With r2SCAN on HSE06 geometries, we obtain for C on O's site in alpha-quartz SiO2 (space group P3221) (charge +1, spin 1/2, about C1 symmetry, nucleus: Si with 4 O at 1.59 to 1.64 Å, 4.24 Å from the atom with the most spin) (remark: this charge is never the stable one; the isotropic part lacks core polarization) a ²⁹Si Fermi contact term of -9.95 MHz and a ²⁹Si dipolar hyperfine coupling T (A∥ = a_iso + 2T) of -0.87 MHz.